Calculations on the complex formed by C substituting for N and C substituting for N in 2H-aluminium nitride (charge -1, spin 1/2, about Cs symmetry, nucleus: N with 4 Al at 1.88 to 1.92 Å, 3.08 Å from the atom with the most spin, mean of 2 alike) with PBEsol on HSE06 geometries yield a ¹⁴N Fermi contact hyperfine constant of 3.31 MHz, a nitrogen-14 anisotropic hyperfine parameter (A∥ − a)/2 of 1.39 MHz, a ¹⁴N quadrupole coupling constant e²qQ/h of -0.07 MHz and a Voronoi atomic spin population ρ of 0.027 electrons. With DD-PBE0 on HSE06 geometries, we obtain for N on P's site next to P on In's site in zinc-blende InP (F-43m) (charge +1, spin 1/2, about C3v symmetry, nucleus: N with 3 In at 2.21 Å, part of the defect and with the most spin) (remark: this charge is never the stable one) a ¹⁴N Fermi contact hyperfine constant of 27.9 MHz, a nitrogen-14 anisotropic hyperfine parameter (A∥ − a)/2 of 35.0 MHz, a ¹⁴N quadrupole coupling constant e²qQ/h of 2.30 MHz and a Voronoi atomic spin population ρ of 0.792 electrons. With PBEsol on HSE06 geometries, we obtain for the complex formed by B substituting for Ga and Cd substituting for Ga in wurtzite gallium mononitride (charge 0, spin 1/2, about C1 symmetry, nucleus: N with 1 B at 1.61 Å, 2 Ga at 2.03 to 2.04 Å and 1 Cd at 2.35 Å, with the most spin) a ¹⁴N Fermi contact hyperfine constant of 12.6 MHz, a nitrogen-14 anisotropic hyperfine parameter (A∥ − a)/2 of 17.2 MHz, a ¹⁴N quadrupole coupling constant e²qQ/h of 1.60 MHz and a Voronoi atomic spin population ρ of 0.363 electrons. Calculations on the complex formed by Ga substituting for Al and N substituting for O in alpha-aluminium oxide (R3̄c, rhombohedral) (charge 0, spin 1/2, about C1 symmetry, nucleus: N with 1 Ga at 1.89 Å and 3 Al at 1.89 to 2.03 Å, part of the defect and with the most spin) with HSE06 yield a ¹⁴N Fermi contact hyperfine constant of 20.9 MHz, a nitrogen-14 anisotropic hyperfine parameter (A∥ − a)/2 of 38.4 MHz, a ¹⁴N quadrupole coupling constant e²qQ/h of 5.88 MHz, an asymmetry parameter η of 0.25, a Voronoi atomic spin population ρ of 0.814 electrons and a s-projected spin magnetization within the atom's PAW sphere of 0.018 electrons. With HSE06, we obtain for the complex formed by a substitutional Al impurity and a substitutional N impurity in diamond-cubic germanium (Fd3̄m, cubic) (at the measured lattice, charge -1, spin 1/2, about Cs symmetry, nucleus: N with 1 Al at 1.90 Å and 2 Ge at 1.94 to 1.95 Å, part of the defect, 2.87 Å from the atom with the most spin) (remark: this charge is never the stable one) a ¹⁴N Fermi contact hyperfine constant of 52.7 MHz, a nitrogen-14 anisotropic hyperfine parameter (A∥ − a)/2 of 5.72 MHz, a Voronoi atomic spin population ρ of 0.137 electrons, a s-projected spin magnetization within the atom's PAW sphere of 0.018 electrons and a net p-electron spin within the atom's projector augmented-wave sphere of 0.081 electrons. With PBEsol on HSE06 geometries, we obtain for Si on N's site next to Si on N's site in β-Si3N4 (P63/m) (charge +1, spin 1/2, on the N site with 3 Si at a mean 1.73 Å and the N site with 3 Si at a mean 1.73 Å, about C3 symmetry, nucleus: N with 3 Si at 1.78 Å, 2.94 Å from the atom with the most spin) (remark: this charge is never the stable one) a ¹⁴N Fermi contact hyperfine constant of 5.19 MHz, a nitrogen-14 anisotropic hyperfine parameter (A∥ − a)/2 of 2.96 MHz, a ¹⁴N quadrupole coupling constant e²qQ/h of -1.37 MHz and a Voronoi atomic spin population ρ of 0.059 electrons. Calculations on the complex formed by Ge substituting for Zr and N substituting for O in monoclinic zirconium oxide (P2₁/c, monoclinic) (charge 0, spin 1/2, on the O site with 3 Zr at a mean 2.09 Å, about C1 symmetry, nucleus: N with 1 Ge at 1.93 Å and 2 Zr at 2.25 to 2.28 Å, part of the defect and with the most spin) with DD-PBE0 on HSE06 geometries (remark: this charge is never the stable one) yield a ¹⁴N Fermi contact hyperfine constant of 23.5 MHz, a nitrogen-14 anisotropic hyperfine parameter (A∥ − a)/2 of 38.8 MHz, a ¹⁴N quadrupole coupling constant e²qQ/h of 5.27 MHz and a Voronoi atomic spin population ρ of 0.893 electrons. With r2SCAN on HSE06 geometries, we obtain for the complex formed by C substituting for N and Si substituting for B in BN (boron nitride) (F4̄3m, cubic) (charge +1, spin 1/2, about C3v symmetry, nucleus: N with 4 B at 1.56 Å, 4.95 Å from the atom with the most spin, mean of 3 alike) (remark: probably depends on the cell's size; in a test radical the isotropic part was over 25% off the all-electron value) a ¹⁴N Fermi contact hyperfine constant of 1.34 MHz and a nitrogen-14 anisotropic hyperfine parameter (A∥ − a)/2 of 1.01 MHz. Calculations on the complex formed by N substituting for O and Y substituting for Zr in zircon (ZrSiO₄) (charge 0, spin 1, about Cs symmetry, nucleus: N with 1 Si at 1.78 Å, 1 Zr at 2.26 Å and 1 Y at 2.69 Å, part of the defect and with the most spin) with HSE06 yield a ¹⁴N Fermi contact hyperfine constant of 19.2 MHz, a nitrogen-14 anisotropic hyperfine parameter (A∥ − a)/2 of -20.9 MHz, a ¹⁴N quadrupole coupling constant e²qQ/h of -5.38 MHz, an asymmetry parameter η of 0.01, a Voronoi atomic spin population ρ of 1.696 electrons and a s-projected spin magnetization within the atom's PAW sphere of 0.036 electrons. Calculations on the complex formed by N substituting for O and Na substituting for Mg in rock-salt magnesium monoxide (charge +1, spin 1/2, about Cs symmetry, nucleus: N with 1 O at 1.46 Å, 4 Mg at 1.96 to 2.38 Å and 1 Na at 2.70 Å, part of the defect and with the most spin) with r2SCAN on HSE06 geometries (remark: this charge is never the stable one; in a test radical the isotropic part was over 25% off the all-electron value) yield a ¹⁴N Fermi contact hyperfine constant of 45.9 MHz and a nitrogen-14 anisotropic hyperfine parameter (A∥ − a)/2 of 38.5 MHz. Calculations on N on O's site next to N on O's site in HfZrO4 (Pc) (polar orthorhombic phase, Hf and Zr in alternate (001) planes, charge +3, spin 1/2, on the O site with 2 Hf and 1 Zr at a mean 2.11 Å and the O site with 2 Hf and 2 Zr at a mean 2.19 Å, about C1 symmetry, nucleus: N with 1 N at 1.17 Å, 2 Hf at 2.26 to 2.70 Å and 1 Zr at 2.42 Å, part of the defect and with the most spin) with r2SCAN on HSE06 geometries (remark: in a test radical the isotropic part was over 25% off the all-electron value) yield a ¹⁴N Fermi contact hyperfine constant of 19.0 MHz and a nitrogen-14 anisotropic hyperfine parameter (A∥ − a)/2 of 24.5 MHz. With HSE06, we obtain for the complex formed by N substituting for O and N substituting for O in anatase titanium(IV) oxide (I4₁/amd, tetragonal) (charge -1, spin 1/2, about C1 symmetry, nucleus: N with 3 Ti at 1.87 to 1.92 Å, part of the defect, 2.7 Å from the atom with the most spin) (remark: this charge is never the stable one) a ¹⁴N Fermi contact hyperfine constant of 9.19 MHz, a nitrogen-14 anisotropic hyperfine parameter (A∥ − a)/2 of 5.23 MHz, a ¹⁴N quadrupole coupling constant e²qQ/h of 1.79 MHz, an asymmetry parameter η of 0.08, a Voronoi atomic spin population ρ of 0.109 electrons and a s-projected spin magnetization within the atom's PAW sphere of 0.004 electrons.